Task: estimate the PBE result for ZnCdV2O7 (space group C2).
Answer: energy of mixing from Zn2V2O7 and Cd2V2O7 in the C2/m structure 7.046 meV/atom, hole mass (harmonic mean over directions) 3.142 m_e and highest zone-centre vibration of the computed cell 883.9 cm⁻¹